HSE run on KSrSCl [R3m] (remark: doubtful) finished: hole mass (harmonic mean over directions) = 1.685 m_e
r²SCAN run on TaTiN [P31m] finished: resistivity at 300 K = 55.6 μΩ cm
GGA-PBEsol run on YScSi [I4/mmm] finished: density = 4.058 g/cm³, mean distance to the nearest neighbour = 2.897 Å, lattice constant a = 4.167 Å, lattice constant c = 15.26 Å, mean distance from the Y site to its 5 nearest neighbours = 3.026 Å
GGA-PBEsol run on ScAlN2 [P4/mmm] finished: lowest optical phonon at the zone centre (negative if imaginary) = 183.3 cm⁻¹